Q: What does B3LYP-D4/C-PCM give for the second intermediate in the aqueous cleavage of the Si-Si bond of Si(SiH3)2(OH)-SiH3 (a cluster model of silicon) by water (helped by ethylenediamine) (3 further explicit waters, etchant at 1 mol/L, associative path; at this point: with the bond broken and a new group on the center)?
A: The Si–Si distance to the leaving group is 4.103 angstrom.